First-principles data

crystal, symmetry, system, theory, remark, result
In7N4P3, "R3m, #160", -, PET-MAD-S 1.6 (machine-learned potential), -, G_VRH 40.48 GPa; E_VRH 106.3 GPa; single-crystal elastic constant C11 156.9 GPa; single-crystal elastic constant C12 62.08 GPa; single-crystal elastic constant C13 57.43 GPa; single-crystal elastic constant C33 186.7 GPa
Be4I5Br3, P1, at 1 GPa, r2SCAN+D3(BJ), doubtful, harmonic average of the effective mass of holes over crystal directions 2.166 m_0